DFT results

Q: What does r2SCAN+rVV10 give for LiLaBi2 (103) (P4/nmm, no. 129)?
A: The surface energy γ is 0.84 J m-2.

Task: estimate the r2SCAN+rVV10 result for Bi3InTe4 (0001) (R-3m, no. 166).
Answer: surface energy γ 0.17 J m-2

Q: What does r²SCAN give for silver copper sulfide (110) (Pnma, no. 62)?
A: The surface energy γ is 0.31 J m-2.

Q: What does r²SCAN give for NaCaYF6 (10-10) (P3, no. 143) (remark: may be polar)?
A: The surface energy γ is 0.84 J m-2.

Q: What does r²SCAN give for Mo6Fe3NiN2 (012) (P21, no. 4)?
A: The surface energy γ is 2.77 J m-2.

Q: What does r²SCAN give for the (213) surface of RhCu3 (I4/mmm)?
A: The surface energy γ is 1.91 J m-2.

Task: estimate the r²SCAN result for Sr3InO (100) (Pm-3m, no. 221).
Answer: surface energy γ 0.63 J m-2

Q: What does r²SCAN give for Fe3Ga2 (0001) (R-3m, no. 166)?
A: The surface energy γ is 1.36 J m-2.

Task: estimate the r2SCAN+rVV10 result for AgHg2BS4 (110) (Pmn21, no. 31).
Answer: surface energy γ 0.35 J m-2

Q: What does r2SCAN+rVV10 give for the (102) surface of Ag2HgGeTe4 (I-42m)?
A: The surface energy γ is 0.37 J m-2.

Task: estimate the r²SCAN result for the (103) surface of ZrNi2Si2 (I4/mmm) (no spin).
Answer: surface energy γ 1.81 J m-2

Q: What does r2SCAN+rVV10 give for TmAgTe2 (10-11) (P-3m1, no. 164)?
A: The surface energy γ is 0.48 J m-2.

Task: estimate the r²SCAN result for MgPd2In3 (421) (Cmcm, no. 63).
Answer: surface energy γ 0.95 J m-2

Q: What does r2SCAN+rVV10 give for Sc3HgS (103) (Pnma, no. 62)?
A: The surface energy γ is 1.41 J m-2.

Task: estimate the r²SCAN result for TiNbB2 (111) (Amm2, no. 38).
Answer: surface energy γ 3.03 J m-2

Q: What does r²SCAN give for BaZnOSe (150) (Cmcm, no. 63)?
A: The surface energy γ is 0.48 J m-2.

Q: What does r²SCAN give for Ca3C3Cl2 (010) (Cmcm, no. 63)?
A: The surface energy γ is 0.63 J m-2.

Q: What does r²SCAN give for NaInTe2 (110) (I-42d, no. 122)?
A: The surface energy γ is 0.30 J m-2.

Q: What does r²SCAN give for MgGa2SnN4 (110) (Pmn21, no. 31)?
A: The surface energy γ is 1.59 J m-2.

Task: estimate the r2SCAN+rVV10 result for Rb3InBi2 (010) (Ibam, no. 72).
Answer: surface energy γ 0.19 J m-2

Task: estimate the r²SCAN result for Y2Sc3Pd4Si6 (103) (Immm, no. 71).
Answer: surface energy γ 1.46 J m-2

Task: estimate the r²SCAN result for the (100) surface of PbCu2HgSeS3 (Cm).
Answer: surface energy γ 0.30 J m-2

Q: What does r²SCAN give for the (110) surface of HoZr3Ir2 (Fd-3m)?
A: The surface energy γ is 1.57 J m-2.

Task: estimate the r2SCAN+rVV10 result for CrB-type nickel monoboride (111) (no spin).
Answer: surface energy γ 2.02 J m-2

Task: estimate the r²SCAN result for the (102) surface of Sc2Au (Pnma).
Answer: surface energy γ 1.49 J m-2

Task: estimate the r2SCAN+rVV10 result for Cs3AgSn4 (010) (Pmmn, no. 59).
Answer: surface energy γ 0.27 J m-2

Task: estimate the r²SCAN result for Sc6Ga2N (100) (Fm-3m, no. 225).
Answer: surface energy γ 1.29 J m-2

Q: What does r²SCAN give for the (100) surface of V5Si (Cmmm)?
A: The surface energy γ is 2.53 J m-2.

Task: estimate the r2SCAN+rVV10 result for TiTaMo (001) (C2/m, no. 12).
Answer: surface energy γ 2.93 J m-2

Task: estimate the r²SCAN result for the (0001) surface of Cu3TeS3Cl (R3m) (remark: may be polar).
Answer: surface energy γ 0.30 J m-2

Task: estimate the r2SCAN+rVV10 result for AgZn2GaSe4 (001) (I-42m, no. 121).
Answer: surface energy γ 0.60 J m-2

Task: estimate the PBEsol result for A15 Nb3Os (100) (Pm-3n, no. 223).
Answer: surface energy γ 2.93 J m-2